Simulation summary

Q: What does DFT-r2SCAN give for Al16 Rh7 Sc6 (space group #225)?
A: The average volume per atom is 16 A^3/atom.

Q: What does DFT-r2SCAN give for MnFe2Ga3 (space group C2/m)?
A: The magnetic moment is 0.0 Bohr magnetons per atom.

Task: estimate the DFT-r2SCAN result for Ba1 Nb1 O6 Sr1 Y1 (space group #216).
Answer: ρ 5.63 g/cm³, ΔE vs. competing phases 38 meV/atom and cohesive energy 6.50 eV/atom

Task: estimate the PBEsol+DMFT at 600 K, paramagnetic result for FeZrF6 (space group P-1).
Answer: largest instantaneous local magnetic moment along one axis from DMFT 3.93 μ_B, maximum persistent local moment μ_loc (one Cartesian component, paramagnetic DMFT) 3.92 μ_B and PM-phase electronic gap within DMFT 3.0 eV

Task: estimate the the RPA on formation and cohesion (on r2SCAN's orbitals) result for Co7 Fe9 (space group #221) (remark: from ferromagnetic hcp Co).
Answer: RPA energy of formation ΔE_f -0.105 eV/atom

Task: estimate the DFT-HSE06 result for Ga2SiTe (space group P-4m2).
Answer: E_form -0.2 eV/atom

Task: estimate the DFT-r2SCAN result for Co4 Mn1 Th1(11-21) (space group #187).
Answer: surface energy γ 1.9 J/m²

Q: What does DFT-r2SCAN give for C2 Ti1 V2(010) (space group #71)?
A: The workfunction is 4.0 eV.

Q: What does DFT-r2SCAN give for N1 Ni2 (space group #123)?
A: The E_form is 0.1 eV/atom.

Q: What does G0W0@HSE06 give for In2 O7 V2 (space group #8) (start: HSE06)?
A: The G0W0 quasiparticle band gap with an HSE06 starting point is 2.52 eV, the smallest direct QP gap between same-spin bands from one-shot GW on HSE06 is 2.71 eV, the exchange splitting of the conduction band minimum from G0W0 on top of HSE06 is 0.34 eV and the energy separation between spin-up and spin-down valence band maxima from one-shot GW on HSE06 is 2.70 eV.

Q: What does DFT-r2SCAN give for O8 Sn1 Zr3 (space group #1)?
A: The magnetic moment is 0.0 Bohr magnetons per atom.

Q: What does DFT-r2SCAN give for CaCu3Ru4O12 (space group Im-3)?
A: The G-modulus is 98 GPa and the elastic modulus (E) is 259 GPa.